Computed values

gas-phase reaction PCl4 → PCl3 + Cl by PBE0-D3(BJ) → P-Cl bond length to the leaving ligand in the reactant 2.145 Å, Σ(Wiberg-Mayer bond orders) to the leaving ligand 0.75, inverse compliance constant of the breaking bond 122 N/m, net Bader charge on the leaving group in the reactant -0.42 e, electronic dissociation energy to unrelaxed fragments 124 kJ/mol